Al3Sc [Pm-3m], interstitial H, most stable site, H next to 2 Al and 2 Sc | r2SCAN meta-GGA (remark: rough, from a coarse k-mesh) | relaxation volume: 2.7 Å³
(111) surface of germanium with one Cl atop every top-layer Ge atom, etch step (*Ge)GeCl3 + HCl(g) → *GeH + GeCl4(g) (HCl breaking the last Ge-Ge back bond; once the site has reacted with 2 HCl), 1.25 nm² supercell | RPBE//r2SCAN+rVV10 (remark: not checked against measurements; includes the strain of a crowded layer; other bonds change too) | reaction energy (from the separated reactants to the separated products): -2.64 eV | reaction energy (from the separated reactants to the adsorbed products, before desorption): -2.36 eV | desorption energy of the gaseous product: -0.29 eV
Al2O3/Ir(111) interface with fcc Ir and a thin melt-quenched Al2O3 layer, layer atom density 49 per nm², sample mean (N = 2), simulation cell area 102 Å² | PBEsol + Boltzmann transport (remark: the same calculation in r2SCAN missed its lab check; a learned potential made the layer) | diffuseness 1 - p of electron scattering (share of drift momentum lost, 0 if specular): 0.792 | added resistivity times thickness per surface of a thick film: 4.65 μΩ cm nm
gas-phase reaction InH2(NEt2) → InH2(NHEt) + C2H4 | ωB97M-V//PBE0-D3(BJ) (remark: not checked against measurements) | activation enthalpy at 298 K (one step): 273.8 kJ/mol | Gibbs energy of activation at 298 K and 1 bar (one step): 273 kJ/mol | Gibbs energy of activation at 500 K and 1 bar (one step): 273 kJ/mol | Gibbs energy of activation at 700 K and 1 bar (one step): 272 kJ/mol
(111)-oriented bixbyite Y2O3 with a clean surface, reaction Y* + 3 HCl(g) + TMEDA(g) → Y vacancy holding 3 H + YCl3(TMEDA)(g) (TMEDA = tetramethylethylenediamine) at a top Y atom (originally bonded to 5 O), 1.94 nm² supercell | RPBE//r2SCAN+rVV10 (remark: not checked against measurements) | overall reaction energy per atom removed: -2.23 eV
PbNbS2 [P63/mmc], r2SCAN structure | r2SCAN+SOC | ballistic conductance per area (across the (0001) plane): 0.136 ×10¹⁵ S/m² | ballistic conductance per area (across the (10-10) plane): 0.391 ×10¹⁵ S/m² | ballistic conductance per area (across the (11-20) plane): 0.374 ×10¹⁵ S/m² | ballistic conductance per area (across the (10-11) plane): 0.393 ×10¹⁵ S/m²
TiSi2(131) surface step TiBr4(ad) → TiBr3(ad) + Br(ad) (Strukturbericht C54, Si/Ti-terminated, cell edges a < b < c) | harmonic transition-state theory on r2SCAN+rVV10//rev-vdW-DF2 (remark: the same calculation in rev-vdW-DF2 missed its lab check on barriers; it probably has a faster way to split) | log10 of the forward rate constant in s⁻¹ (200 °C): 9.0 | log10 of the forward rate constant in s⁻¹ (300 °C): 9.7 | log10 of the forward rate constant in s⁻¹ (400 °C): 10.1 | log10 of the backward rate constant in s⁻¹ (300 °C, per site at unit coverages): 1.2 | log10 of the reaction probability per collision from the gas (300 °C): 0.0
rearranged form of amorphous SiO2 with F, one impact of a neutral 25 eV Ar atom, incident along the normal, on a line that passes 0.56 Å from F 1.4 Å below the top and 0.92 Å from Si 2.3 Å below the top, slab at 0 K, depths below the host's highest atom, negative above it | r2SCAN molecular dynamics (remark: one trajectory, not a mean; a learned potential made the glass) | depth of the projectile (at 67.3 fs): 1.28 Å | depth of the projectile (at 164.5 fs): 0.66 Å | depth of the projectile (at 271 fs): -0.43 Å | depth of the projectile (at 379.7 fs): -1.56 Å | depth of the projectile (at 487.6 fs): -2.72 Å
a-InGaZnO4, O atom (bonded to 1 In, 1 Ga and 1 Zn; 3.75 Å from the defect) at interstitial H (charge +1; as a hydroxyl; nearest metals Ga at 2.5 Å, Zn at 2.5 Å, Zn at 2.5 Å, Zn at 2.6 Å and Ga at 3.0 Å) | HSE06 on r2SCAN geometries (remark: such values missed their lab check; a learned potential made the glass) | quadrupole coupling C_Q of ¹⁷O: -2.83 MHz
wurtzite AlN with 16.7% Sc on the cation sublattice, (0001) film, -3% epitaxial strain, one Al40Sc8N48 SQS supercell | DFT-LDA (remark: the same calculation in r2SCAN+rVV10 missed its lab check) | electromechanical coupling kt²: 5.1 %
a-In-Zn-O (cation ratio In:Zn = 1:1), In atom (bonded to 6 O; 3.81 Å from the defect) at interstitial H (charge -1; as H on metal; nearest metals Zn at 1.7 Å, Zn at 1.8 Å, In at 2.8 Å, Zn at 2.9 Å and Zn at 3.1 Å) | r2SCAN meta-GGA (remark: such values missed their lab check, which had only other elements; a learned potential made the glass; usually not the lowest form at this charge) | quadrupole coupling C_Q of ¹¹⁵In: 100 MHz | field-gradient asymmetry η: 0.82
diamond cubic Si [Fd-3m], Zn on Si's site next to interstitial Li, in its lowest form at each charge | DD-r2SCAN | lowest principal value of the elastic dipole (positive if it expands the crystal) (charge 0): -0.4 eV | middle principal value of the elastic dipole (positive if it expands the crystal) (charge 0): 6.5 eV | highest principal value of the elastic dipole (positive if it expands the crystal) (charge 0): 7.8 eV